r2SCAN predicts that copper(III) fluoride (CuF3) (space group R-3c, No. 167) has a V/N of 11 Å^3/atom. r²SCAN+rVV10 gives Ra2PdHO2 (space group Immm) a V/N of 18 Å^3/atom.